Computed values

Q: What does r2SCAN+rVV10//rev-vdW-DF2 give for the reaction Ru(tmm)* + O* → Ru* + CH2C(CH2)CH2O* on Ru(10-11) (tmm: trimethylenemethane) (remark: the same calculation in rev-vdW-DF2 missed its lab check; the saddle is only one stage's, and another may be higher; DFT didn't follow the whole path)?
A: The E_act vs. separately adsorbed reactants is 2.42 eV.

Task: estimate the r2SCAN+rVV10//rev-vdW-DF2 result for the reaction RhCp(CO)2* + O* → RhCp(CO)* + CO2* on Rh(111) precovered with 10.2 O per nm² (1.57 nm² cell) (remark: the same calculation in rev-vdW-DF2 missed its lab check on clean surfaces' barriers; the slab's lower magnetic state isn't used).
Answer: E_act vs. separately adsorbed reactants 1.23 eV

Task: estimate the RPBE//rev-vdW-DF2 result for the reaction Cu(hfac)(vtms)* + H* → Cu(vtms)* + Hhfac* on Al-terminated θ-CuAl2(001) (Hhfac: hexafluoroacetylacetone (enol), hfac: hexafluoroacetylacetonate, vtms: vinyltrimethylsilane, SiC5H12) (remark: only an estimate, as no saddle converged).
Answer: E_act vs. separately adsorbed reactants 0.98 eV

Q: What does r2SCAN+rVV10//rev-vdW-DF2 give for the reaction H2* + F* → HF* + H* on Mo(111) (remark: the same calculation in rev-vdW-DF2 missed its lab check; only an estimate, as no saddle converged)?
A: The E_act vs. separately adsorbed reactants is 0.57 eV.